(10$\bar{1}$1) covellite copper(II) sulfide surface, Cu (out of CuS$_2$) termination above S (out of CuS) and CuS / DFT (r2SCAN) / WF 5.29 eV
KZn4P3 in R-3m, rhombohedral, antisite phosphorus on the zinc sublattice, site 6c at 0 0 0.41, in the growth that favours it most / r2SCAN with HSE06 band edges (remark: further charges may be stable) / formation energy in the +3 charge state with the Fermi level at the valence band maximum 1.24 eV / formation energy in the +2 charge state with the Fermi level at the valence band maximum 1.50 eV / formation energy in the +1 charge state with the Fermi level at the valence band maximum 1.58 eV
BaZn(CO$_3$)F$_2$ in No. 176, H interstitial defect, in the growth that favours it most / r2SCAN with HSE06 band edges / ΔH$_f$ (E$_F$ = E$_{VBM}$ + E$_g$/2) 1.52 eV
(011) La$_4$Al$_2$O$_9$ surface in No. 14, O termination above O and 2 Al, from the bulk band edges / hybrid DFT (HSE06) / E$_{vac}$ − E$_{VBM}$ 6.43 eV
W$_2$SeS$_3$ in No. 6, substitutional Re impurity at the W site, site 1b at 0.49 0.5 1.0 / r2SCAN+rVV10 with HSE06 band edges / PL FWHM (300 K, hole capture, initial charge 0) 0.20 eV
(001) SrFe(PO$_4$)F$_2$ surface in No. 14, O termination above O (out of SrPO), F, SrP (out of SrPO) and O$_2$F / r2SCAN+U / specific surface energy 0.77 J/m2
Mg$_2$SnSiAs$_4$ in No. 82, substitutional Sb impurity at the Sn site / hybrid DFT (HSE06) / ε(0/+1) − E$_v$ 1.46 eV / E$_c$ − ε(0/+1) 0.43 eV / ε(−1/0) − E$_v$ 1.80 eV / E$_c$ − ε(−1/0) 0.09 eV
(110) La$_2$NiRh$_2$ surface in No. 64, a half layer of Ni termination above LaRh / DFT (r2SCAN) / out-of-plane displacement of outer nickel atoms (positive away from the slab centre) -0.61 Å